{"compound": "Mg3TiZn8", "space_group": "P3m1", "system": "Cd substituting for Mg (next to 4 Mg and 12 Zn), 1 in 9", "method": "r²SCAN", "ΔE_sub [eV]": 0.3}